First-principles data

Crystal & Space group & System & Method & Remark & Energy relative to the P3m1 order with 15% unlike pairs [meV/atom] \\
\hline
Mo4S3Se5 & P3m1 & P3m1 order with 10% unlike pairs & GFN1-xTB (tight binding) & doubtful: it relaxed to a cell whose proportions differ from the given one's by over 8% & -10.73 \\